Simulation summary

Formula  System  Functional  Remark  C_Q(¹⁷O) [MHz]  Asymmetry parameter η of the electric field gradient tensor
low-density a-InGaZnO4 model with ρ = 4.75 g·cm⁻³  O atom (bonded to 1 In, 1 Ga and 2 Zn; 3.99 Å from the defect) at interstitial H (charge +1; as a hydroxyl; nearest metals Ga at 2.4 Å, In at 2.6 Å, Zn at 2.8 Å, Ga at 3.2 Å and Zn at 3.3 Å)  r2SCAN  such values missed their lab check; a learned potential made the glass  1.91  0.62